First-principles data

formula; system; method; remark; ⁹¹Zr nuclear quadrupole coupling constant (NQCC) [MHz]; N↑ − N↓ in the atom's Voronoi cell [electrons]
monoclinic zirconium dioxide; native O interstitial adjacent to a Ta substitutional on Zr, charge 0, spin 1/2, about C1 symmetry, nucleus: Zr with 8 O at 2.08 to 2.36 Å, 2.11 Å from the atom with the most spin; r²SCAN on HSE06 geometries; this charge is never the stable one; 25.7; -0.016